Calculated properties

r²SCAN+rVV10//rev-vdW-DF2 run on formation of cyclo[CH(SiI)CHCHCHCH]* and I* from cyclo[CH(SiI2)CHCHCHCH]* on the NiSi(111) facet with Ni/Si termination (remark: the same calculation in rev-vdW-DF2 missed its lab check) finished: Ea from the adsorbed reactant = 0.15 eV
PBEsol on r²SCAN+rVV10 geometries run on substitutional W atom occupying the Nb site at the (11-20) wall between 180° domains in R3c LiNbO3, on the Y wall with the defect in charge state +1 at (0.5, 0.5, 0.5) of the paraelectric parent's rhombohedral cell, one defect every 82 Å² of wall (remark: not checked against measurements) finished: ΔE‡ for motion of the undefected domain wall, same area of wall = 0.172 eV
r2SCAN run on Li2PtIn (space group #216) finished: unit cell dimension a = 6.328 Å
r2SCAN run on fcc Cu(111) / AlAu2-terminated P21/m AuAl(101) junction, bottom-to-top order, 11:2 surface-cell match, maximum strain 2.1%, 7° twist between close-packed rows of successive crystals (remark: this method missed its lab check; an idealized interface) finished: Cu/AuAl work of adhesion, Cu lower and AuAl upper = 2.33 J m-2
transition-state theory on optB88-vdW//r²SCAN+rVV10 run on Ru (0001), bare, reaction [C4H7O]* + Hf(NMe2)4 → NMe2* + [C4H7O]Hf(NMe2)3* (Hf(NMe2)4 = tetrakis(dimethylamido)hafnium) at a full inhibitor layer of butanal (bound by butanal → C4H7O* + ½ H2; 3.8 per nm²), less one molecule per cell,, cell footprint 1.57 nm², gas pressure set to 10 Pa (remark: not checked against measurements; from a constrained structure, not a true saddle; the product can fall back, so it assumes a further step that takes 1 s; with estimated vibrations) finished: log10(r_net / s⁻¹) per site at 150 °C, competing reactions neglected = -2.0, log10(r_net / s⁻¹) per site at 250 °C, competing reactions neglected = -3.1, log10(r_net / s⁻¹) per site at 350 °C, competing reactions neglected = -5.3
HSE06 on r²SCAN geometries run on InGaZnO4 (amorphous), Zn atom (bonded to 5 O; 2.78 Å from the defect) at an O vacancy (charge +2; the missing O was bonded to 1 In and 2 Ga; nearest metals Ga at 1.9 Å, Ga at 2.2 Å, In at 2.3 Å, Zn at 2.8 Å and Zn at 2.9 Å) (remark: such values missed their lab check; a learned potential made the glass) finished: electric quadrupole interaction constant C_Q(⁶⁷Zn) = -17.5 MHz
DD-r²SCAN run on beta-silicon nitride, interstitial Au atom (Au_i), most favourable atomic arrangement for each defect charge (remark: not checked against measurements) finished: trace of the relaxation volume tensor for q = -1, EF at the VBM = 5.3 Å³, relaxation volume in charge state -1 with the Fermi level at the conduction band minimum = 3.1 Å³, ∂E^f/∂ε_biax, (001) plane, tensile ε > 0, q = -1, EF = VBM = -167 meV/%, linear coefficient of E_f(ε) for uniaxial stress in the [100] direction, ε > 0 in tension, charge state -1, εF at the VBM = -48 meV/%
CCSD(T)//ωB97X-D3(BJ) run on gaseous RhCl3, name: rhodium trichloride (remark: not checked against measurements; a ground state's spin is unsure; not a one-electron transition, so may not be a spectrum's first strong band) finished: vertical detachment energy of the anion = 4.74 eV
r²SCAN ΔSCF run on non-crystalline In-Ga oxide of metal composition In:Ga = 1:1, O atom (neighbours In at 2.02 Å (which has 6 O), In at 2.15 Å (7 O), In at 2.16 Å (5 O), In at 2.30 Å (4 O); 3.28 Å from the defect) at an O vacancy holding one H (charge -1; as H on metal; the missing O was bonded to 3 In and 1 Ga; nearest metals In at 2.0 Å, Ga at 2.1 Å, In at 2.2 Å, In at 2.4 Å and Ga at 3.2 Å) (remark: not checked against measurements; a learned potential made the glass; it may ionize in a larger cell; metals trap two of the electrons, and in HSE06 such forms are almost never as stable as charge +1; without the cell's charged background, about 0.2 eV higher per unit of positive charge) finished: O 1s core-level shift (CLS) from the mean O binding energy in the pristine film = -0.74 eV
HSE06 (relaxed in HSE06) run on substitutional nitrogen impurity (N_O) in amorphous In-Ga-Zn-O of composition In:Ga:Zn = 1:3:2, at an O site with original Ga–O bond lengths of 1.85, 1.87 and 1.89 Å (remark: a learned potential made the glass; not checked against measurements, and a related check on crystals missed; the RPA puts such levels lower in energy; one site in one model) finished: (+/-) transition level below the conduction band = 1.41 eV
PBEsol run on w-AlN:Sc with Sc at 33.3% of cation sites, -3% biaxially strained (0001) film, disorder represented by a single Al32Sc16N48 SQS, concerted polarization flip through the flat-layered hexagonal structure (remark: not checked against measurements) finished: energy barrier to polarisation reversal, ΔEb = 417.3 meV per formula unit, total energy change on polarization reversal with the dopant configuration frozen = 1.2 meV per formula unit
PBEsol + Landauer transport run on Al-terminated θ-CuAl2(110) / 4 atomic planes of hcp Ti(0001) / Al-terminated θ-CuAl2(110) junction, bottom-to-top order, commensurate at 1:3:1 surface unit cells, ≤3.7% strain, close-packed directions aligned (remark: the same calculation in r2SCAN missed its lab check on sharp joins of pure metals; an idealized interface; its magnetic state is unsure) finished: resistance–area product (RA) = 4.04 fΩ m², 1 − T̄ (T̄ = mean electron transmission probability) = 78.9 %, Landauer conductance divided by cross-sectional area = 0.1954 ×10¹⁵ S/m²
r2SCAN run on non-crystalline In-Zn oxide of metal composition In:Zn = 1:1, O atom (bonded to 2 In and 1 Zn; 2.87 Å from the defect) at an O vacancy (charge 0; the missing O was bonded to 4 In; nearest metals In at 1.7 Å, In at 2.2 Å, In at 2.3 Å, In at 2.6 Å and Zn at 3.1 Å) (remark: such values missed their lab check; a learned potential made the glass; includes a lasting rearrangement of the glass) finished: C_Q (e²qQ/h) of ¹⁷O = 4.87 MHz, ηQ = 0.18
transition-state theory on ωB97M-V//r²SCAN+rVV10 run on clean anatase TiO2 (101) slab, etch step *Ti + *OH + HF(g) → *Ti-F + H2O(g) (HF turning OH into H2O; once the site has reacted with 1 HF), 1.16 nm² surface cell (remark: not checked against measurements; the barrier may be largely the molecule's release from another site; the products lie above the transition state) finished: log10 of the reaction rate per free site (s⁻¹) from the gas at 1 Torr and 600 °C = 4.1, log10 k (k in s⁻¹) at 25 °C, starting from the adsorbed state = 6.1, log10 k (k in s⁻¹) at 250 °C, starting from the adsorbed state = 9.1, log10 k (k in s⁻¹) at 600 °C, starting from the adsorbed state = 10.7
r²SCAN+rVV10 run on Cr on Te's site in free-standing monolayer 2H-MoTe2 (remark: a lower bound, as the guest's own compounds aren't counted; not checked against measurements) finished: ΔEf, neutral charge state, Mo-rich, Cr supplied by bcc Cr = 2.93 eV, ΔEf, neutral charge state, Te-rich, Cr supplied by bcc Cr = 3.26 eV
HSE06 (partly with r²SCAN force constants) + T-matrix and Boltzmann transport run on BN (space group F-43m), interstitial Zn, charge +2, no free-carrier scattering, 1e20 defects/cm³ (remark: the same calculation in r2SCAN missed its lab check on dopants that give free carriers; the defect's scattering is probably a little low; from a small supercell, whose images affect the defect strongly) finished: drop in κ_lat at T = 300 K = 70 %, added lattice thermal resistivity Δ(1/κL) at 300 K = 2.6 m K/kW
PBEsol on r²SCAN+rVV10 geometries run on Ca-substituted Ruddlesden-Popper Sr2TiO4 (4 Ca on Sr sites per 4 f.u.), lowest arrangement found, stress-free, space group P-421m, the ideal Ruddlesden-Popper cell's axes a ≤ b (remark: not checked against measurements) finished: average a-axis dynamical effective charge of titanium = 6.95 e, average Ti Born charge Z* parallel to b = 6.95 e, avg. Ti Born effective charge (BEC, cc component) = 5.21 e, average a-axis dynamical effective charge of oxygen = -2.91 e, average O Born charge Z* parallel to b = -2.91 e, avg. O Born effective charge (BEC, cc component) = -2.64 e
HSE06 on r²SCAN geometries run on amorphous oxide with a metal composition of In:Ga:Zn = 5:1:6, H that isn't a hydroxyl's at interstitial H (charge 0; with a neutral H atom or a hole on O) (remark: a learned potential made the glass; such forms are almost never the stable ones; most sites ionize in HSE06) finished: A_iso(¹H) (avg. of 10 sites) = 717 MHz, minimum isotropic ¹H hyperfine coupling constant over 10 sites = 392 MHz, maximum ¹H Fermi contact term among 10 sites = 890 MHz, variability (1 SD) of the Fermi contact term of the ¹H hyperfine interaction across 10 sites = 157 MHz
DD-PBE0 on HSE06 geometries run on α-quartz silica, H–F complex (H_i–F_i), charge -1, spin 1/2, about C1 symmetry, nucleus: Si with 4 O at 1.66 to 1.72 Å and 1 F at 1.70 Å, 2.18 Å from the atom with the most spin (remark: this charge is never the stable one; the isotropic part lacks core polarization) finished: isotropic part of the ²⁹Si hyperfine tensor = 18.6 MHz, anisotropic ²⁹Si hyperfine constant b (A∥ = a + 2b) = -0.95 MHz
ωB97M-V//ωB97X-D3(BJ) run on gaseous RhF(CO)2, name: dicarbonylfluororhodium finished: r.m.s. radius of the attached electron's orbital in the geometry-optimised anion = 1.8 Å
harmonic transition-state theory on r²SCAN+rVV10//rev-vdW-DF2 run on the reaction AlBr2* → AlBr* + Br* on Mo(111) (remark: the same calculation in rev-vdW-DF2 missed its lab check on barriers) finished: log10 of the forward rate constant in s⁻¹ at 200 °C = 11.2, log10 of the forward rate constant in s⁻¹ at 300 °C = 11.4, log10 of the forward rate constant in s⁻¹ at 400 °C = 11.5, log10 of the reverse rate coefficient in s⁻¹ per surface site at 300 °C, for unit coverages of the reacting species = 6.3
DD-PBE0 on HSE06 geometries run on diamond cubic Si (space group Fd-3m), Zn on Si's site next to interstitial Cu, charge 0, spin 1/2, about Cs symmetry, nucleus: Si with 3 Si at 2.34 to 2.36 Å, 1 Cu at 2.53 Å and 1 Zn at 2.55 Å, with the most spin, mean of 2 alike finished: atomic spin population (Voronoi partitioning) = 0.138 electrons
r²SCAN+rVV10 run on amorphous HfO2 surface with an OH density of 6.7 nm⁻², reaction O-H* + HfCp(NMe2)3 → O-Hf(C5H5)(NMe2)2* + HNMe2 (HfCp(NMe2)3 = (cyclopentadienyl)tris(dimethylamido)hafnium) at a full inhibitor layer of trichloro(propyl)silane (bound by Si(nPr)Cl3 + H* → SiC3H7Cl2* + HCl; 2.5 per nm²), 1.19 nm² supercell (remark: a spectator ligand has slipped on or left its metal; an unconfirmed saddle; one patch of a glass that a learned potential made) finished: Bader atomic charge of the O atom taking part in the reaction, at the transition state = -1.32 e, Bader atomic charge of the H atom taking part in the reaction, at the transition state = 0.54 e, Bader atomic charge of the Hf atom taking part in the reaction, at the transition state = 2.45 e, Bader atomic charge of the N atom taking part in the reaction, at the transition state = -1.27 e
rev-vdW-DF2 run on the reaction Ni(iPr-dad)2* → Ni(iPr-dad)* + iPr-dad* on Al/Ni-terminated NiAl(110), iPr-dad: 1,4-diisopropyl-1,4-diazabutadiene (remark: DFT didn't follow the whole path) finished: TS Ni···N distance (bond cleavage) = 1.90 Å, absolute value of the transition-state imaginary frequency, frozen slab = 21 1/cm, Q_ads^TS (Bader, net) = -0.70 e, zero-point energy contribution to the forward activation barrier = -0.06 eV
RPBE//rev-vdW-DF2 run on CH3CH2CH2(ads) on CoSi2(111) with Si termination (remark: the same calculation in rev-vdW-DF2 missed its lab check) finished: ΔE_form (ref. CH4(g) and H2(g)) = 2.15 eV
HISS + one-dimensional multiphonon theory with HSE06 coupling run on hexagonal gallium nitride, substitutional Be impurity at the Ga site (BeGa), total magnetic moment 1 μB for q = 0 and 0 μB for q = -1 (remark: this level is far from its measurements; from an extrapolated curve; other routes probably dominate; such values missed their lab check badly, and real capture can be far faster) finished: hole-capture cross section of the -1 charge state at 300 K, direct multiphonon process = 6.4e-17 cm²
r2SCAN run on Ta (space group Im-3m), Mg migration by the vacancy mechanism, path: the lowest for long-range travel, on Ta's site, paired with a vacancy of Ta (remark: a rival form or path lies close; the same calculation in PBEsol missed its lab check) finished: lowest principal component of the activation elastic dipole tensor, transition state minus the orientation average of the ground state (positive if the crystal expands) = -3.3 eV, middle eigenvalue of ΔP = P_saddle − ⟨P_ground state⟩, with ⟨ ⟩ the average over orientations (positive for lattice expansion) = 1.5 eV, highest principal value of the activation elastic dipole tensor (saddle point minus orientation-averaged ground state, positive for expansion) = 3.3 eV
r²SCAN+rVV10 run on ZrO2 with the monoclinic P21/c structure, Ba acceptors on 6.25% of the cation sublattice, O-site vacancies (3.12%) providing charge compensation, polar-phase (111) in-plane lattice, ε∥ = +2%, this phase in its lowest-energy epitaxial orientation, single quasirandom Zr30Ba2O62 supercell finished: ECN(Ba) = 6.3, mean bond length around Ba = 2.604 Å, ECN(Zr) = 6.5, mean bond length around Zr = 2.136 Å, ECN(O) = 3.2, mean bond length around O = 2.136 Å
PBEsol run on polar Pca2₁ phase of HfO2 with 3.12 cat.% Ba and compensating vacancies on 1.56% of O sites, ε = -2% (biaxial), (001) film, Hf31BaO63 SQS supercell, uniform P reversal, spacer and polar layers trading places (remark: the same calculation in r2SCAN+rVV10 missed its lab check; real films switch at far lower fields) finished: theoretical intrinsic coercivity from the steepest slope of the polarization-reversal path, forward = 16.2 MV/cm, Ec,int from the path's maximum slope, backward direction = 14.4 MV/cm
r²SCAN+rVV10 run on adsorbed NH3 on the clean p(2×2)-reconstructed Si0.5Ge0.5(100) surface with buckled dimers, non-dissociative adsorption, θ = 0.82 nm⁻² (remark: one random arrangement of the alloy) finished: total Bader charge summed over the adsorbate atoms, net of nuclear charge = 0.01 e, adsorption-induced vacuum level shift = -0.77 eV
ωB97M-V without VV10//ωB97X-D3(BJ) run on gaseous Mo(PH3), name: (phosphine)molybdenum (remark: not checked against measurements; a species has a lower, rearranged form) finished: isotropic static electronic polarizability = 19.3 Å³
HSE06 ΔSCF on r²SCAN+rVV10 geometries run on gaseous 1,3-diisopropyltriazene (Htriaz), N atom (bonded to N and C), isolated molecule finished: nitrogen 1s ionisation energy referred to the vacuum level and calibrated against one measured line = 404.48 eV, N 1s core-level shift with respect to N bound to 3 H atoms in gaseous NH3 = -1.04 eV